compound	case	method	remark	minimum energy thermochemically required for the reaction at 0 K [eV]
gas-phase dissociative ionization e⁻ + Zn(vinyl)2 → Zn(vinyl) + C2H3⁺ + 2 e⁻	-	ωB97M-V//ωB97X-D3(BJ)	not checked against measurements	11.99
gas-phase dissociative electron attachment e⁻ + MoO(Me-amd)2 → Mo(Me-amd)2 + O⁻	Me-amd: N,N'-dimethylacetamidinato	r²SCAN-D4//ωB97X-D3(BJ)	not checked against measurements	5.59
dissociative electron attachment to gas-phase HSCH2CH2SH yielding HSCH2CH2S⁻ + H	parent molecule: 1,2-ethanedithiol	r²SCAN-D4//ωB97X-D3(BJ)	not checked against measurements	1.27
gas-phase dissociative electron attachment e⁻ + Ge(vinyl) → Ge + C2H3⁻	-	B2GP-PLYP-D3(BJ)//ωB97X-D3(BJ)	not checked against measurements; an atom's spin-orbit lowering may be too small	2.46
dissociative electron attachment to gas-phase SeH(SH) producing SeH⁻ and SH	-	B2GP-PLYP-D3(BJ)//ωB97X-D3(BJ)	not checked against measurements	0.20
gas-phase ion-pair formation e⁻ + In(NMe3) → In⁻ + NMe3⁺ + e⁻	-	CCSD(T)//ωB97X-D3(BJ)	not checked against measurements; an atom's spin-orbit lowering may be too small	7.91
gas-phase dissociative ionization e⁻ + SiHMeCl2 → SiMeCl2⁺ + H + 2 e⁻	-	CCSD(T)//ωB97X-D3(BJ)	not checked against measurements	11.21
ion-pair production in the gas phase (e + GaH2(OH2) → GaH(OH2)⁺ + H⁻ + e)	-	B2GP-PLYP-D3(BJ)//ωB97X-D3(BJ)	not checked against measurements	8.51
gas-phase dissociative ionization e⁻ + Ru(C2Me2)(CO)4 → Ru(CO)4⁺ + MeC≡CMe + 2 e⁻	C2Me2: 2-butyne	ωB97M-V//ωB97X-D3(BJ)	not checked against measurements; far from the other functionals	8.23
gas-phase EI fragmentation SbS2 + e⁻ → [SbS]⁺ + S + 2e⁻	-	B2GP-PLYP-D3(BJ)//ωB97X-D3(BJ)	not checked against measurements	10.03
gas-phase dissociative ionization e⁻ + Ru(Me-amd)2(CO) → Ru(Me-amd)(CO) + Me-amd⁺ (rearranged) + 2 e⁻	Me-amd: N,N'-dimethylacetamidinato	r²SCAN-D4//ωB97X-D3(BJ)	not checked against measurements	11.82
gas-phase ion-pair formation e⁻ + MoCp2(NH2)2 → MoCp(NH2)2⁺ + Cp⁻ + e⁻	-	B2GP-PLYP-D3(BJ)//ωB97X-D3(BJ)	not checked against measurements; a ground state's spin is unsure	6.75
gas-phase dissociative electron attachment e⁻ + GeH2(tBu) → GeH2⁻ + tBu	-	CCSD(T)//ωB97X-D3(BJ)	not checked against measurements	0.80
gas-phase dissociative ionization e⁻ + Mo(CO)2(CNMe) → Mo(CO)(CNMe)⁺ + CO + 2 e⁻	CNMe: methyl isocyanide	CCSD(T)//ωB97X-D3(BJ)	not checked against measurements; some of this molecule's thresholds have a large triples correction	8.13
dissociation of an isolated CrO2I2 molecule into CrOI2 and O⁻ upon capture of a free electron	-	r²SCAN-D4//ωB97X-D3(BJ)	not checked against measurements; the double hybrid and the other functionals disagree	3.33
dissociation of an isolated RuI2(CO)2 molecule into RuI(CO)2 and I⁻ upon capture of a free electron	-	r²SCAN-D4//ωB97X-D3(BJ)	not checked against measurements	-0.78
gas-phase dissociative ionization e⁻ + SiH3(nBu) → SiH2(nBu) + H⁺ + 2 e⁻	-	r²SCAN-D4//ωB97X-D3(BJ)	not checked against measurements	17.35
gas-phase dissociative ionization e⁻ + Si(OMe) → Si⁺ + OCH3 + 2 e⁻	-	r²SCAN-D4//ωB97X-D3(BJ)	not checked against measurements	12.66
gas-phase dissociative ionization e⁻ + WCp(CO)2(NO) → WCp(CO)2 + NO⁺ + 2 e⁻	-	B2GP-PLYP-D3(BJ)//ωB97X-D3(BJ)	not checked against measurements; a ground state's spin is unsure	14.07
gas-phase ion-pair formation e⁻ + SiF(OEt) → Si(OEt)⁺ + F⁻ + e⁻	-	r²SCAN-D4//ωB97X-D3(BJ)	not checked against measurements	9.36
dissociative electron attachment to gas-phase CoCl2(OH2) producing CoCl2⁻ and H2O	-	ωB97M-V//ωB97X-D3(BJ)	not checked against measurements	-1.84
the gas-phase dissociative electron attachment e⁻ + Hdmae → CH2NMe2⁻ + CH2OH	parent molecule: 2-dimethylaminoethanol	B2GP-PLYP-D3(BJ)//ωB97X-D3(BJ)	not checked against measurements	3.63
dissociative electron attachment to gas-phase MoOF2 yielding MoF2⁻ + O	-	ωB97M-V//ωB97X-D3(BJ)	not checked against measurements; a ground state's spin is unsure	5.36
dissociation of an isolated SbHBr molecule into SbH and Br⁻ upon capture of a free electron	-	CCSD(T)//ωB97X-D3(BJ)	not checked against measurements	-0.73